Simulation summary

At the DFT-PBE level, a freestanding sheet of Sc2SeTe2 (remark: doubtful) shows an electron affinity of 4.7 eV. According to DFT (r2SCAN), FeKSe2 [C2/c] has a lattice constant a of 7.357 Å, a lattice constant b of 11.78 Å and a lattice constant c of 5.666 Å. According to r2SCAN+rVV10, Sb substituting for Se in CdZn3S3Se [Cm] (under +1.6% of biaxial strain in the (001) plane (on the ordered crystal's own axes), 1 in 4) (remark: doubtful) has a net spin moment of the cell of 0.111 μB and a largest spin moment on one atom of 0.023 μB. At the DFT (r2SCAN) level, Ta2SiC [P4/mmm] shows a theoretical band gap of 0.0 eV. At the DFT-PBEsol level, the Cd_Se (q = 0) defect in Cd3S2Se [P3m1] (24-atom supercell) shows a theoretical widest gap near the Fermi level of 1.260 eV. According to r2SCAN+rVV10, a (010) slab of scotlandite (lead sulphite) (5.3 Å thick) has an electron affinity of 2.6 eV. At the MACE-MPA-0 (machine-learned potential) level, the Al_In (q = 0) defect in CuAu-ordered In0.5Al0.5As (32-atom simulation cell, with respect to the elemental phases) shows a formation energy of -0.4 eV. In the lab, TiO2 (brookite, Pbca) shows a mean surface energy of 1 J/m² (calorimetry). At the PET-OMat-S (machine-learned potential) level, a (010) slab of brookite (titanium(IV) oxide) (13.9 Å thick) shows a surface energy of 0.8 J/m². In experiments on NbC (Fm-3m), the formation enthalpy is -138.1 kJ/mol, or -0.7157 eV/atom (cubic, 298 K). According to DFT-PBE, rock-salt columbium carbide [Fm-3m] has a formation energy of -0.6 eV per atom. According to PET-OMAD-S (machine-learned potential), a neutral Si vacancy (6-fold site) in NbReSi [P31m] (27-atom cell, from the pure elements) has a formation energy of 1.9 eV. At the DFT (LDA) level, a freestanding sheet of NiBNBi [P4/nmm] (number of layers: 2) shows a work function of 3.7 eV. At the DFT-PBEsol level, ordered Si0.5Ge0.5 [Cm] shows a lattice constant a of 13.03 Å, a lattice constant b of 3.931 Å, a lattice constant c of 5.554 Å, a density of 3.900 g/cm³, a mean distance to the nearest neighbour of 2.382 Å and a β of the conventional cell of 115.2 °. At the DFT-PBEsol level, NbTaN [P3m1] shows an elastic constant C13 of 202.8 GPa, an elastic constant C33 of 448.1 GPa, an elastic constant C44 of 120.0 GPa, a Poisson's ratio (Hill average) of 0.291, a longitudinal speed of sound in a polycrystal of 6.088 km/s and a transverse speed of sound in a polycrystal of 3.303 km/s. At the DFT-PBE level, the S_Ge (q = 0) defect in a sheet of germanium(II) sulfide (32-atom supercell, Ge-rich conditions) shows a formation energy of 2.1 eV. At the PBE+D3(BJ) level, a sheet of BiSbSeTe2 [R3m] (1 layer) shows a hole mass (harmonic mean over directions) of 0.279 m_e. According to DFT-PBEsol, Si5C3Ge2 [I-4m2] has a formation energy of 0.2 eV per atom.